Calculated properties

crystal; case; method; remark; calculated band center of the majority-spin Ga s states within the gap relative to E_VBM [eV]; calculated bottom of the majority-spin Ga s level in the gap above the valence band edge [eV]; calculated majority-spin Ga s gap-level top, E − E_VBM [eV]; fractional occupation of the majority-spin Ga s level within the gap [%]; Ga site projection of the spin-majority Ga s-derived gap state [%]
gallium-doped ZnTe (F-43m) with a dopant concentration of 5.6×10²⁰ atoms/cm³ (3.12% of the zinc replaced); ordered neutral dopants, r2SCAN+rVV10 lattice parameters of the pristine host, spin-orbit coupling neglected; r²SCAN; "not checked against measurements; its carriers are neither clearly free nor bound"; 1.58; 1.25; 1.66; 97; 30